First-principles data

Sc2CuZn16 in #160 / DFT (r2SCAN) (remark: metallic, and in good metals electrons carry most of the heat) / bulk over shear modulus 1.80 / longitudinal sound speed 4.96 km/s / transverse sound speed 2.80 km/s / mean sound speed 3.12 km/s / Debye temperature 378 K / minimum lattice thermal conductivity 0.98 W/(m K)
La2HfO5 in #62 / DFT (r2SCAN) / bulk over shear modulus 2.25 / longitudinal sound speed 5.37 km/s / transverse sound speed 2.84 km/s / mean sound speed 3.17 km/s / Debye temperature 372 K / minimum lattice thermal conductivity 0.95 W/(m K)
Ca2Sc4As3O2 in I4/mmm / DFT (r2SCAN) (remark: metallic, and in good metals electrons carry most of the heat) / bulk over shear modulus 1.71 / longitudinal sound speed 6.24 km/s / transverse sound speed 3.58 km/s / mean sound speed 3.98 km/s / Debye temperature 445 K / minimum lattice thermal conductivity 1.1 W/(m K)
strontium yttrium tantalate in #12 / DFT (r2SCAN) / bulk over shear modulus 2.05 / longitudinal sound speed 6.25 km/s / transverse sound speed 3.40 km/s / mean sound speed 3.79 km/s / Debye temperature 467 K / minimum lattice thermal conductivity 1.2 W/(m K)
YPtCuSi2 in #119 / DFT (r2SCAN) (remark: metallic, and in good metals electrons carry most of the heat) / bulk over shear modulus 2.11 / longitudinal sound speed 5.38 km/s / transverse sound speed 2.90 km/s / mean sound speed 3.24 km/s / Debye temperature 380 K / minimum lattice thermal conductivity 0.97 W/(m K)
Sr4Pd in Pm-3m / DFT (r2SCAN) (remark: metallic, and in good metals electrons carry most of the heat) / bulk over shear modulus 1.68 / longitudinal sound speed 3.30 km/s / transverse sound speed 1.90 km/s / mean sound speed 2.11 km/s / Debye temperature 176 K / minimum lattice thermal conductivity 0.31 W/(m K)
CaCu2Al9 in I41/amd / DFT (r2SCAN) (remark: metallic, and in good metals electrons carry most of the heat) / bulk over shear modulus 2.77 / longitudinal sound speed 6.08 km/s / transverse sound speed 3.00 km/s / mean sound speed 3.37 km/s / Debye temperature 392 K / minimum lattice thermal conductivity 1.0 W/(m K)
ThAg2 in #191 / DFT (r2SCAN) (remark: metallic, and in good metals electrons carry most of the heat) / bulk over shear modulus 2.38 / longitudinal sound speed 3.60 km/s / transverse sound speed 1.87 km/s / mean sound speed 2.09 km/s / Debye temperature 219 K / minimum lattice thermal conductivity 0.51 W/(m K)
CeAuAl in #62 / DFT (r2SCAN) (remark: metallic, and in good metals electrons carry most of the heat) / bulk over shear modulus 2.46 / longitudinal sound speed 3.61 km/s / transverse sound speed 1.86 km/s / mean sound speed 2.08 km/s / Debye temperature 219 K / minimum lattice thermal conductivity 0.51 W/(m K)
SrRhSi in #129 / r2SCAN+rVV10 (remark: metallic, and in good metals electrons carry most of the heat) / bulk over shear modulus 1.27 / longitudinal sound speed 4.17 km/s / transverse sound speed 2.59 km/s / mean sound speed 2.85 km/s / Debye temperature 293 K / minimum lattice thermal conductivity 0.62 W/(m K)
chromium(II) fluoride in #14 / r2SCAN+U / bulk over shear modulus 3.08 / longitudinal sound speed 4.97 km/s / transverse sound speed 2.37 km/s / mean sound speed 2.66 km/s / Debye temperature 337 K / minimum lattice thermal conductivity 0.97 W/(m K)
Mg2PdGa2 in C2/m / DFT (r2SCAN) (remark: metallic, and in good metals electrons carry most of the heat) / bulk over shear modulus 3.32 / longitudinal sound speed 4.36 km/s / transverse sound speed 2.02 km/s / mean sound speed 2.28 km/s / Debye temperature 257 K / minimum lattice thermal conductivity 0.67 W/(m K)
Ni2AuSn2Sb2 in #166 / DFT (r2SCAN) (remark: metallic, and in good metals electrons carry most of the heat) / bulk over shear modulus 3.37 / longitudinal sound speed 3.83 km/s / transverse sound speed 1.77 km/s / mean sound speed 1.99 km/s / Debye temperature 217 K / minimum lattice thermal conductivity 0.55 W/(m K)
Ag3RhF6 in #14 / DFT (r2SCAN) / bulk over shear modulus 7.24 / longitudinal sound speed 3.33 km/s / transverse sound speed 1.14 km/s / mean sound speed 1.29 km/s / Debye temperature 160 K / minimum lattice thermal conductivity 0.54 W/(m K)
NaAlO2 in Pna21 / DFT (r2SCAN) / bulk over shear modulus 1.89 / longitudinal sound speed 7.36 km/s / transverse sound speed 4.10 km/s / mean sound speed 4.57 km/s / Debye temperature 589 K / minimum lattice thermal conductivity 1.6 W/(m K)
TiMnCo in Imma / DFT (r2SCAN) (remark: metallic, and in good metals electrons carry most of the heat) / bulk over shear modulus 1.43 / longitudinal sound speed 6.13 km/s / transverse sound speed 3.69 km/s / mean sound speed 4.08 km/s / Debye temperature 509 K / minimum lattice thermal conductivity 1.3 W/(m K)
VFeAl in I4mm / DFT (r2SCAN) (remark: metallic, and in good metals electrons carry most of the heat) / bulk over shear modulus 1.38 / longitudinal sound speed 6.52 km/s / transverse sound speed 3.96 km/s / mean sound speed 4.37 km/s / Debye temperature 556 K / minimum lattice thermal conductivity 1.5 W/(m K)
Y6Cu5Ag in #65 / DFT (r2SCAN) (remark: metallic, and in good metals electrons carry most of the heat) / bulk over shear modulus 2.05 / longitudinal sound speed 4.44 km/s / transverse sound speed 2.41 km/s / mean sound speed 2.69 km/s / Debye temperature 289 K / minimum lattice thermal conductivity 0.67 W/(m K)
Ni2FeAsO6 in R3 / r2SCAN+U / bulk over shear modulus 2.10 / longitudinal sound speed 7.59 km/s / transverse sound speed 4.10 km/s / mean sound speed 4.57 km/s / Debye temperature 638 K / minimum lattice thermal conductivity 1.9 W/(m K)
Ti6FeTe2 in #189 / DFT (r2SCAN) (remark: metallic, and in good metals electrons carry most of the heat) / bulk over shear modulus 1.89 / longitudinal sound speed 5.65 km/s / transverse sound speed 3.15 km/s / mean sound speed 3.50 km/s / Debye temperature 403 K / minimum lattice thermal conductivity 0.99 W/(m K)
Hf2FeZn in P4/mmm / DFT (r2SCAN) (remark: metallic, and in good metals electrons carry most of the heat) / bulk over shear modulus 2.12 / longitudinal sound speed 4.21 km/s / transverse sound speed 2.27 km/s / mean sound speed 2.53 km/s / Debye temperature 294 K / minimum lattice thermal conductivity 0.74 W/(m K)
ZnAlGe2As4 in #42 / DFT (r2SCAN) (remark: metallic, and in good metals electrons carry most of the heat) / bulk over shear modulus 1.90 / longitudinal sound speed 4.67 km/s / transverse sound speed 2.60 km/s / mean sound speed 2.89 km/s / Debye temperature 302 K / minimum lattice thermal conductivity 0.68 W/(m K)
CrMnB4 in #191 / DFT (r2SCAN) (remark: metallic, and in good metals electrons carry most of the heat) / bulk over shear modulus 1.19 / longitudinal sound speed 9.18 km/s / transverse sound speed 5.78 km/s / mean sound speed 6.36 km/s / Debye temperature 952 K / minimum lattice thermal conductivity 2.9 W/(m K)
Y2NiRuAl in #44 / DFT (r2SCAN) (remark: metallic, and in good metals electrons carry most of the heat) / bulk over shear modulus 3.23 / longitudinal sound speed 4.85 km/s / transverse sound speed 2.27 km/s / mean sound speed 2.56 km/s / Debye temperature 283 K / minimum lattice thermal conductivity 0.72 W/(m K)